Computed values

GGA-PBEsol run on PbGeSi₄N₈ (I4̄, No. 82), shear strain of +3% between the [100] and [001] directions (remark: doubtful) finished: harmonic mean of the directional hole effective masses = 1.389 m_e
MACE-MPA-0+D3(BJ) (machine-learned potential) run on SeO2 (P1) finished: bulk modulus = 21 GPa